DFT results

With PBEsol, we obtain for the neutral strontium vacancy (V<sub>Sr</sub>) in Sr<sub>2</sub>Pd<sub>4</sub>Ga<sub>3</sub>Al (P-4m2, no. 115) (40-atom cell, from the pure elements) (remark: doubtful) a formation energy of 3.19 eV.
Calculations on neutral antisite silver on the indium sublattice (Ag<sub>In</sub>) (next to 9 Ag and 3 In) in Ag<sub>5</sub>In<sub>4</sub> (P-1, no. 2) (36-atom cell, In-rich) with PBEsol yield a formation energy of -0.06 eV.
Calculations on the neutral tantalum vacancy (V<sub>Ta</sub>) in TaW<sub>2</sub>Mo (Fm-3m, no. 225) (32-atom cell, from the pure elements) with BEEF-vdW (remark: doubtful: it includes the strain energy of another functional's geometry) yield a formation energy of 4.24 eV.
Calculations on the neutral rhodium vacancy (V<sub>Rh</sub>) in TaRh<sub>2</sub>Ni (P4/mmm, no. 123) (32-atom cell, from the pure elements) with optPBE-vdW (remark: doubtful: it includes the strain energy of another functional's geometry) yield a formation energy of 1.95 eV.
Calculations on the neutral zinc vacancy (V<sub>Zn</sub>) in ordered Mg<sub>2.5</sub>Zn<sub>0.5</sub>Ag (Pbam, no. 55) (32-atom cell, from the pure elements) with HSE06 (remark: doubtful: it includes the strain energy of another functional's geometry) yield a formation energy of 0.24 eV.
Calculations on the neutral germanium vacancy (V<sub>Ge</sub>) in LaIr<sub>2</sub>GeSi (I4mm, no. 107) (25-atom cell, from the pure elements) with r²SCAN yield a formation energy of 2.73 eV.
With MACE-MPA-0 (machine-learned potential), we obtain for the neutral oxygen self-interstitial (O<sub>i</sub>) in LaCu<sub>7</sub>O<sub>12</sub> (Im-3, no. 204) (40-atom cell, from the pure elements) a formation energy of 1.98 eV.
Calculations on a neutral Si vacancy (8-fold site) in ZrPtSi2 (P21/m) (32-atom cell, from the pure elements) with HSE06 (remark: doubtful: it includes the strain energy of another functional's geometry) yield a formation energy of 1.84 eV.
Calculations on neutral antisite tellurium on the germanium sublattice (Te<sub>Ge</sub>) (site 3 of 4) in copper germanium telluride (P1, no. 1) (24-atom cell, from the pure elements) with mBEEF (remark: doubtful: it includes the strain energy of another functional's geometry) yield a formation energy of 1.19 eV.
With optB86b-vdW, we obtain for a neutral Te-on-As antisite in Sr4As2Te (I41/amd) (28-atom cell, from the pure elements) (remark: doubtful: it includes the strain energy of another functional's geometry) a formation energy of -0.29 eV.
With r²SCAN, we obtain for the neutral silver vacancy (V<sub>Ag</sub>) in Mg<sub>2</sub>YAg (F-43m, no. 216) (32-atom cell, from the pure elements) a formation energy of 1.78 eV.
Calculations on the neutral arsenic vacancy (V<sub>As</sub>) in GaAl<sub>2</sub>As<sub>2</sub>Sb (Imm2, no. 44) (30-atom cell, from the pure elements) with MS-B86bl (remark: doubtful: it includes the strain energy of another functional's geometry) yield a formation energy of 3.82 eV.